Calculated properties

formula & symmetry & theory & result \\
\hline
tetragonal Sr2MnRh4As3 & P-4m2, no. 115 & r2SCAN meta-GGA & strontium 4d density of states at the Fermi energy per eV per strontium atom 0.34; manganese 3d density of states at the Fermi energy per eV per manganese atom 0.19; rhodium 4d density of states at the Fermi energy per eV per rhodium atom 0.53; arsenic 4s density of states at the Fermi energy per eV per arsenic atom 0.022; arsenic 4p density of states at the Fermi energy per eV per arsenic atom 0.45 \\
monoclinic LaTaSe3 & C2/m, no. 12 & r2SCAN meta-GGA & ε1 at 633 nm 10; imaginary permittivity ε″ at 633 nm 3.7 \\
PrYbSe3 & Cmcm & r²SCAN+rVV10 & single-crystal elastic constant C11 128 GPa; single-crystal elastic constant C12 39.7 GPa; single-crystal elastic constant C13 39.3 GPa; single-crystal elastic constant C22 81.4 GPa; single-crystal elastic constant C23 59.6 GPa; single-crystal elastic constant C33 108 GPa \\
rhombohedral LaZr4S8 & R-3m, no. 166 & r2SCAN meta-GGA & interband contribution to ε2 at 0.5 eV 17; interband contribution to ε2 at 0.75 eV 4.9; interband contribution to ε2 at 1 eV 0.98; interband contribution to ε2 at 1.25 eV 0.35; interband contribution to ε2 at 1.5 eV 0.24; interband contribution to ε2 at 2 eV 0.47 \\
orthorhombic Ca3LaIn2 & Pmc21, no. 26 & r2SCAN meta-GGA & L* 79; CIELAB a* 0.00; CIELAB yellow-blue coordinate b* 6; C* (CIELAB color) 6 \\
trigonal ZrP2O6F2 & P-3m1, no. 164 & HSE06 hybrid DFT & calculated smallest direct gap 6.00 eV; calculated band gap with SOC 6.00 eV \\
orthorhombic Pb4IF7 & Cmcm, no. 63 & r²SCAN+SOC & electronic band gap at the r2SCAN+SOC level 2.95 eV \\
tetragonal Sc2MgRuC & P4/mmm, no. 123 & r2SCAN meta-GGA & Vzz(Sc) -7.25 ×10²¹ V/m²; EFG asymmetry parameter η at the Sc site 0.66; unsigned quadrupole coupling constant (QCC) of Sc 38.6 MHz; highest nuclear quadrupole resonance frequency of scandium 7.89 MHz; Vzz(Mg) -0.74 ×10²¹ V/m²; EFG asymmetry parameter η at the Mg site 0.00 \\